| formula | space group | case | theory | remark | result |
|---|---|---|---|---|---|
| Cu3IrMg2 | R-3m, No. 166 | neutral point defect Mg(Ir), 24-atom cell | DFT-r2SCAN | - | average nearest-neighbor outward relaxation at the defect site 0.070 Å; largest displacement of a host atom 0.133 Å |
| Al4CuTi | I4/mmm, No. 139 | point defect Ge(Al), 25% Ge | DFT-HSE06 | - | electronic DOS in a window of about ±0.4 eV centered on the Fermi energy 0.323 states/eV per atom |
| Sn2Si5 | C2/m, No. 12 | neutral point defect V(Sn) (next to 3 Si and 1 Sn), 42-atom cell | DFT-r2SCAN | - | average nearest-neighbor outward relaxation at the defect site -0.391 Å; largest displacement of a host atom 0.613 Å |
| Zn3Zr | Pm-3m, No. 221 | point defect Ta(Zr), 1 in 8 | optB88-vdW | - | electronic DOS in a window of about ±0.4 eV centered on the Fermi energy 0.625 states/eV per atom |
| Rh3Ti2 | I4/mmm, No. 139 | (001)-oriented surface, 14.9 Å film | rev-vdW-DF2 | doubtful: it includes the strain energy of another functional's geometry | surface energy 1.90 J/m² |
| Al4Ni2HfY | Amm2, No. 38 | - | DFT-HSE06 | - | computed energy band gap 0.00 eV |
| Sb6STe8 | Cm, No. 8 | nanosheet, 2 layers | HSE06+D3 | - | computed Eg (direct) 0.804 eV |
| Ba3Mg3CuAu2 | P-62m | - | AM05 | - | electronic DOS in a window of about ±0.4 eV centered on the Fermi energy 0.688 states/eV per atom |